[DFT (r2SCAN)] In1 O4 Ru1 in #14: ρ = 6.61 g/cm^3, energy relative to the most stable decomposition products = 5 meV per atom, cohesion energy = 4.71 eV per atom
[r2SCAN+U] Cl6 Cu2 Ni1 in #12: ρ = 3.29 g/cm^3, energy relative to the most stable decomposition products = 26 meV per atom